DFT (r2SCAN) gives Cu interstitial in hydrogenated amorphous silicon (a-Si:H, 10 at.% H) (q = 0, cell-to-cell mean) (remark: a learned potential made the glass; charge or spin leaves the guest in some cells; a saddle is unconfirmed) a total magnetization at the diffusion saddle point of 1 Bohr magnetons, a minimum Cu–neighbour separation at the saddle point of the migration path of 2.17 Å and a transition-state strain energy of the glass matrix for migration of 0.17 eV.
r2SCAN+rVV10 predicts that the reaction La(hfac)3* → La vacancy + La(hfac)3(g) at a top La atom (originally bonded to 9 F) on (0001) LaF3 (A = 1.33 nm² per surface cell) (remark: not checked against measurements; a state may be metastable; crowded by its periodic images) has an energy change on desorption of the etch product of 5.39 eV.
RPBE gives the bcc Mo(001) / 6.7 O atoms per nm² / bcc Mo(001) junction (listed from the bottom up, close-packed rows parallel) (remark: the same calculation in r2SCAN missed its lab check; an idealized interface) a work of separation at the weakest cut of 3.27 J/m2.
r2SCAN with half a core hole gives an O atom (of a hydroxyl; neighbours Ga at 2.00 Å (which has 4 O), Zn at 2.04 Å (4 O), Zn at 2.10 Å (4 O); H at 0.983 Å; 0.98 Å from the defect) at interstitial H (charge +1; as a hydroxyl; nearest metals Ga at 2.4 Å, Zn at 2.4 Å, Zn at 2.6 Å, Zn at 2.9 Å and Zn at 3.2 Å) in amorphous InGaZnO4 generated with a cooling rate of 270 K/ps (1 eV line broadening, absolute energy scale set by the measured peak of ZnO) (remark: not checked against measurements; a learned potential made the glass) an O K-edge absorption cross section at the 1st of 2 peaks of 1.50 Mb and an O K-edge XAS intensity at the top of peak 2 of 2 (as a cross section) of 1.46 Mb.
r2SCAN+rVV10 gives an O atom (in ClMoO2; bonded to Mo, and to Si of the surface) of the adsorbed product of the step MoO2Cl2 → MoO2Cl* + Cl* on bare (100)-oriented silicon surface with asymmetric dimers in a primitive (2×2) pattern (adsorbate coverage of 0.85 per nm²) (remark: the product may have lower forms) an O-Mo bond distance of 1.91 Å, an O(adsorbate)-Si(surface) bond distance of 1.67 Å and a z − z(top heavy atom of the adsorbate-free surface) of 1.2 Å.
DFT (r2SCAN) gives monoclinic (P21/c) Hf0.5Zr0.5O2 with Gd on 3.12% of the cation sites, Sc on 3.12% of the cation sites and compensating vacancies on 1.56% of the O sites (stress-free, one quasi-random Hf15Zr15GdScO63 cell) a ⟨ε^S⟩, static relative permittivity of 18.7, a minimum principal value of the static relative permittivity tensor at fixed strain of 15.6, an intermediate principal static dielectric constant at constant strain of 19.5 and a maximum principal static dielectric constant, strain-clamped of 20.9.
dielectric-dependent range-separated hybrid r2SCAN predicts that interstitial Ti inside the layer of free-standing monolayer InSe (remark: such values missed their lab check) has a (2+/+) double donor level above the valence band of 0.79 eV, a (2+/+) double donor level below the conduction band of 2.39 eV and a vacuum-aligned ε(+2/+1) of -6.16 eV.
r2SCAN-D4/SMD//B3LYP-D4 predicts that the splitting of SiH2(GeH3)-GeH3 (model cluster for SiGe) at its Si–Ge bond by the OH⁻ anion together with the N(CH3)4⁺ cation in aqueous medium (associative reaction path, 1 M etchant as a preformed complex, 3 added explicit waters) (remark: this method missed its lab check) has a Gibbs free energy of the reactant complex relative to the separated reactants at 25 °C of 27.2 kJ mol⁻¹, a Gibbs free energy at 25 °C of adduct intermediate Int1 referenced to the infinitely separated reactants of 23.7 kJ mol⁻¹, a G(INT2) − G(separated reactants) at 25 °C (bond broken, new group on the center) of 16.4 kJ mol⁻¹, a free energy of the H-transfer transition state TS3 relative to the isolated reactants at 25 °C of 12.5 kJ mol⁻¹ and a G(product complex) − G(separated reactants) at 25 °C of -51.9 kJ mol⁻¹.
ωB97M-V//r2SCAN+rVV10 predicts that the reaction Hf-O-H* + SiH3(NiPr2) → Hf-O-SiH3* + HNiPr2 (next cycle's ligand exchange; following O-H* + HfCl4 → O-HfCl3* + HCl and then O-HfCl3* + H2O → O-HfCl2(OH)* + HCl and then O-HfCl2(OH)* + H2O → O-HfCl(OH)2* + HCl and then O-HfCl(OH)2* + H2O → O-Hf(OH)3* + HCl; the grafted Hf is bonded to one O and one OH of the surface) on hydroxylated α-cristobalite SiO2(101) with 4.9 single silanols per nm² (lateral cell area of 1.63 nm²) (remark: not checked against measurements) has a binding energy before reaction (negative if bound) of -0.84 eV, a net reaction energy including product desorption, from separated reactants to separated products of -0.74 eV, a reaction energy at the most stable site found, from separated reactants to separated products of -0.83 eV, an energy of reaction from isolated reactants to adsorbed products, before any product desorbs of -1.52 eV and an energy of desorption of the gaseous product of 0.78 eV.
DFT (r2SCAN) gives a N interstitial defect next to a N interstitial defect in monoclinic hafnium oxide (charge +4, Ci symmetry, local vibrational mode: the 4th highest of 5, shared by the defect's N and N) (remark: its lab check passed, but had no case like this) a wave number within the harmonic approximation of 876 cm⁻¹ and an ω_harm (¹⁴N → ¹⁵N at both defect N sites) of 860 cm⁻¹.
DFT (r2SCAN) gives an O atom (bonded to 2 In and 2 Zn; 3.06 Å from the defect) at an O vacancy holding one H (charge +1; as H on metal; the missing O was bonded to 2 In, 1 Ga and 1 Zn; nearest metals In at 2.1 Å, Ga at 2.1 Å, In at 2.2 Å, Zn at 2.4 Å and Zn at 3.4 Å) in amorphous oxide with a metal composition of In:Ga:Zn = 4:1:1 (remark: not checked against measurements; a learned potential made the glass; without the cell's charged background, about 0.2 eV higher per unit of positive charge; with the core hole its sign may differ) an initial-state ΔBE(O 1s) vs. the O mean in the defect-free film of 0.58 eV and a defect-induced initial-state shift in the O 1s binding energy of the same atom of 0.09 eV.
r2SCAN+rVV10 predicts that the reaction Cl(g) → Cl(surface) on Cl adsorbed on clean GaAs(110), coverage 3.0 nm⁻² (A = 1.35 nm² per surface cell) (remark: this method missed its lab check on metals; a rebuilt layer, which a real surface needn't reach) has a mean reaction energy between zero coverage and this coverage of -3.14 eV.